Computed values

Compound	Case	Method	Remark	Thermochemical threshold at 0 K [eV]
gas-phase dissociative ionization e⁻ + CoCp(PH3) → CoCp⁺ + PH3 + 2 e⁻	-	CCSD(T)//ωB97X-D3(BJ)	not checked against measurements; some of this molecule's thresholds have a large triples correction	8.46
gas-phase ion-pair formation e⁻ + TiH(iPr)3 → Ti(iPr)3⁺ (rearranged) + H⁻ + e⁻	-	ωB97M-V//ωB97X-D3(BJ)	not checked against measurements	7.33
the gas-phase dissociative electron attachment e⁻ + Mg(NHMe)(NEtMe) → Mg(NHMe)⁻ + NEtMe	-	ωB97M-V//ωB97X-D3(BJ)	not checked against measurements	1.88
gas-phase ion-pair formation e⁻ + Y(iPr-fmd)3 → Y(iPr-fmd)2⁺ + iPr-fmd⁻ + e⁻	iPr-fmd: N,N'-diisopropylformamidinato	PBE0-D3(BJ)//ωB97X-D3(BJ)	not checked against measurements	7.22
gas-phase dissociative ionization e⁻ + NbCl5(OMe2) → NbCl5 + Me2O⁺ + 2 e⁻	-	B2GP-PLYP-D3(BJ)//ωB97X-D3(BJ)	not checked against measurements	10.66
the gas-phase dissociative electron attachment e⁻ + Sc(NEtMe)2(OH) → Sc(NEtMe)(OH) + NEtMe⁻	-	r²SCAN-D4//ωB97X-D3(BJ)	not checked against measurements	2.96
gas-phase dissociative electron attachment e⁻ + ScCl3(NHMe2) → ScCl2(NHMe2)⁻ + Cl	-	CCSD(T)//ωB97X-D3(BJ)	not checked against measurements; a ground state's spin is unsure	5.21
electron-attachment-induced NiPr2 loss from gas-phase WCl5(NiPr2) giving WCl5⁻	-	r²SCAN-D4//ωB97X-D3(BJ)	not checked against measurements	-1.21